Calculated properties

r²SCAN gives Ti$_6$RhGe$_2$ (titanium rhodium germanide) [P-62m] a bulk modulus B of 137 GPa.